DFT results

* strontium gold copper silicide (Sr$_{2}$Au$_{4}$CuSi$_{3}$) (P-4m2, tetragonal), Ag substitutional on Au (site 2 of 3), site fraction 1/12: PBEsol (remark: doubtful: it relaxed to a cell whose proportions differ from the given one's by over 8%) electronic density of states near the Fermi level (within about 0.4 eV) 0.351 states/eV per atom
* Ni-Pt-Pd-Tl compound NiPt$_{3}$Pd$_{8}$Tl$_{4}$ (I4/mmm, tetragonal): SOGGA calculated E$_{g}$ 0.0 eV
* CrMnSb$_{2}$O$_{8}$ (Cmmm, orthorhombic), neutral antisite Mn on the Sb sublattice, simulation box of 24 atoms: HSE06 (remark: not the ground state) calculated E$_{LUMO}$ − E$_{HOMO}$ 0.000 eV, net spin magnetization integrated over the cell 16 μB, maximum local spin moment 3.606 μB
* SrZn$_{2}$Sb$_{2}$O$_{8}$ (P-3, trigonal): MACE-MPA-0 (machine-learned potential) V/N 18 Å³/atom
* TiCoP (Pnma), (010) surface, 3.5 Å film: PBEsol+DMFT largest paramagnetic-state d-shell local moment at long times 0.196 μB, largest instantaneous d-electron local moment 1.603 μB, quasiparticle mass enhancement 1.295
* La-Au-Bi compound LaAuBi (P6$_{3}$/mmc, hexagonal), neutral Au vacancy defect, pure-element reservoirs, 36-atom supercell: r2SCAN+rVV10 (remark: doubtful: it includes the strain energy of another functional's geometry) formation enthalpy 0.9 eV
* Cd3ZnSTe3 (R3m), (11-20) surface, 11.0 Å film: Stillinger-Weber (force field) E$_{surf}$ 0.6 J m⁻²
* Sc3RhCu2 (P-3m1): SevenNet-l3i5 (machine-learned potential) elastic modulus C$_{44}$ 32.09 GPa, Poisson's ratio (Voigt–Reuss–Hill average) 0.366, longitudinal wave velocity of the polycrystalline aggregate 5.044 km/s, transverse acoustic velocity v$_{T}$ in polycrystalline form 2.319 km/s, elastic Debye temperature θ$_{D}$ 301.5 K
* Mg2PtSn (P4/mmm), (110) surface, 4.4 Å film: HSE06 (remark: doubtful) electronic density of states near the Fermi level (within about 0.2 eV) 0.190 states/eV per atom
* Sc6ZrSe8 (I4/mmm), S substituting for Se (6-fold site), 1 in 16: r2SCAN electronic density of states near the Fermi level (within about 0.4 eV) 0.519 states/eV per atom
* MoPt3 (I4/mmm), (100) surface, 3.9 Å film: r2SCAN WF 5.6 eV
* RbMgBi (P4/nmm), (100) surface, 4.9 Å film: HISS ionization potential (IP) 3.2 eV